Simulation summary

At the r2SCAN level, Nb6Cr5Al in Immm shows a NN Nb–Cr separation of 2.65 Å and a NN Nb–Al separation of 2.74 Å.
According to r2SCAN+rVV10 shifted to the HSE06 gap, BaCaAsF in P4/nmm has a n_o(589 nm) of 2.60 and a refractive index n_c at 589 nm of 2.68.
At the r2SCAN level, orthorhombic SnTi3 shows a G-modulus of 52.5 GPa, a modulus of elasticity of 137 GPa, a transverse contraction ratio of 0.30, a density of 6.05 g/cm3, a hydrostatic bulk modulus of 117 GPa and a universal anisotropy of 0.32. In experiments on SnTi3 (P63/mmc), the density is 6 g/cm³.
At the r2SCAN+rVV10 level, In2PoS2 in I41md shows an E(VB) − E(VB−1) of 0.00 eV.
According to r2SCAN, Ta3Si in I-4 has a tantalum 5d occupation number per atom of 4.0, an occupied Ta 5d band center relative to the Fermi level of -2.27 eV, a silicon 3p occupation number per atom of 3.0 and an occupied Si 3p band center relative to the Fermi level of -3.86 eV.
According to r2SCAN, Al2PtLa in Cmcm has a bulk resistivity times mean free path along the axis where the product is largest of 26.0 ×10⁻¹⁶ Ω m².
At the r2SCAN level, Pd5LaP in P4/mmm shows a wavelength at the reflectance minimum of 690 nm and a reflectance at the local minimum of the reflection spectrum of 49 %.
According to r2SCAN+rVV10 shifted to the HSE06 gap, C20H40N4P2 in P-1 has a long-wavelength index of refraction of 1.69, an ε_∞ of 2.86, a real part of the complex refractive index at 589 nm of 1.73, a double refraction at long wavelengths of 0.083, a double refraction for 589 nm light of 0.101 and an Abbe number of 25.
At the r2SCAN level, Al2ZnLa in Pnma shows an E_f of -0.45 eV per atom.
According to r2SCAN, Zn2SrNaF8 in I-4 has a zinc 3d occupation number per atom of 9.8, an occupied Zn 3d band center relative to the Fermi level of -3.52 eV, a fluorine 2p occupation number per atom of 5.7 and an occupied F 2p band center relative to the Fermi level of -1.67 eV.
According to r2SCAN, RhYbGe in Pnma has a width of the hyperbolic frequency range of 0.00 eV and an average imaginary part of the interband relative permittivity (800–2500 nm) of 38.
At the r2SCAN+rVV10 level, LaY2Te3 in P-3m1 shows a wavelength at the reflectance minimum of 470 nm and a reflectance at the local minimum of the reflection spectrum of 9 %.
At the r2SCAN level, ReCaO4Cl in C2/m shows a mean Bader charge on calcium atoms of 1.66 e, a mean Bader charge on rhenium atoms of 2.99 e, a mean Bader charge on oxygen atoms of -0.96 e and a mean Bader charge on chlorine atoms of -0.79 e.
At the r2SCAN level, Zn2LaAs2 in P-3m1 shows a real part of the relative permittivity at 633 nm of 13 and an imaginary part of the dielectric constant at a wavelength of 633 nm of 9.7.
At the r2SCAN+U level, FeAgTl2F6 in R-3 shows a ΔE_hull of 0.0 meV atom⁻¹, a density of 7.06 g/cm3 and an E_form (SOC) of -2.078 eV per atom.
At the r2SCAN+rVV10 level, KSb2Se4 in P-1 shows a hydrostatic bulk modulus of 17.2 GPa.
At the r2SCAN+rVV10 level, C13H17N7O in P-1 shows a NN H–O separation of 0.99 Å, a NN H–N separation of 1.01 Å, a NN C–H separation of 1.08 Å, a NN C–N separation of 1.32 Å, a nearest-neighbour spacing d(N–N) of 1.37 Å and a nearest-neighbour spacing d(C–C) of 1.39 Å.
At the r2SCAN level, Rh9CoMg2 in P4/mmm shows a magnetization M of 0.00 μB per atom.
According to r2SCAN, Ir3Co in Pm-3m has a C_abs/V of a small sphere in water (400–700 nm) of 7.3 μm²/μm³ and a C_abs/V of a small sphere in water (700–1350 nm) of 1.7 μm²/μm³.
According to r2SCAN, Mg3Ru2ZnSn3 in P-62m has a bulk resistivity times mean free path along the axis where the product is largest of 25.3 ×10⁻¹⁶ Ω m².
At the r2SCAN+rVV10 level, LaCa2NaSe4 in P2/m shows a mean Bader charge on sodium atoms of 0.86 e, a mean Bader charge on calcium atoms of 1.50 e, a mean Bader charge on lanthanum atoms of 1.85 e and a mean Bader charge on selenium atoms of -1.43 e.
According to r2SCAN+U, Re2MnSr4O12 in R-3m has an in-plane electron effective mass m*_ab of 1.6 mₑ and an electron effective mass along the c axis of 4.5 mₑ.
At the r2SCAN level, Tl3As2F9 in P-3m1 shows a NN As–F separation of 1.84 Å and a NN Tl–F separation of 2.91 Å.
At the r2SCAN level, Al4CuSc in Cmcm shows an E_f of -0.34 eV per atom.
At the r2SCAN+rVV10 level, RuHgTlCl6 in C2 shows a magnetization M of 0.11 μB per atom.
At the r2SCAN level, Fe4MnVSi2 in R-3m shows a bulk modulus of 243 GPa.
At the r2SCAN level, Cu5Zn2Ga2 in C2/m shows a mean Bader charge on copper atoms of -0.15 e, a mean Bader charge on zinc atoms of 0.21 e and a mean Bader charge on gallium atoms of 0.16 e.
According to r2SCAN, Zr3N2 in Immm has a C_abs/V of a small sphere in water (400–700 nm) of 17 μm²/μm³ and a C_abs/V of a small sphere in water (700–1350 nm) of 5.2 μm²/μm³.
At the r2SCAN+rVV10 level, BiSn2Ba in Cmcm shows a bare plasma frequency ω_pl of 4.38 eV, a root-mean-square Fermi velocity of 6.42 ×10⁵ m/s, a figure of merit ρ_0λ of 18.4 ×10⁻¹⁶ Ω m², a lowest Drude plasma frequency of 2.99 eV, a plasma frequency along the direction where it is highest of 5.75 eV and an electrical resistivity times electron mean free path (ρ·λ) for transport along the best axis of 12.1 ×10⁻¹⁶ Ω m².
At the r2SCAN+rVV10 shifted to the HSE06 gap level, Rb3KNp2Te6 in C2/m shows a long-wavelength index of refraction of 2.53, an ε_∞ of 6.38, a real part of the complex refractive index at 589 nm of 2.71, a double refraction at long wavelengths of 0.342, a double refraction for 589 nm light of 0.521 and an energy at which direct absorption first reaches 1 per micrometre of 1.22 eV.
According to r2SCAN, La2Ni4AgGe3 in P-4m2 has a C_abs/V of a small sphere in water (400–700 nm) of 21 μm²/μm³ and a C_abs/V of a small sphere in water (700–1350 nm) of 7.1 μm²/μm³.
At the r2SCAN level, CrPt5As in P4/mmm shows a logarithmic derivative of the magnetic moment with respect to volume of 0.40 and a hydrostatic bulk modulus of 213 GPa.